1. monoclinic ferric arsenate (space group P2₁/c, No. 14): r²SCAN+U F_vib(50 K) 75 meV per atom, F_vib(100 K) 74 meV per atom, F_vib(200 K) 65 meV per atom, F_vib(298 K) 50 meV per atom, F_vib(600 K) -33 meV per atom, F_vib(1000 K) -196 meV per atom
2. BaZnTe₂O₇ (space group Ama2, No. 40): r2SCAN F_vib(50 K) 63 meV per atom, F_vib(100 K) 61 meV per atom, F_vib(200 K) 50 meV per atom, F_vib(298 K) 31 meV per atom, F_vib(600 K) -64 meV per atom, F_vib(1000 K) -245 meV per atom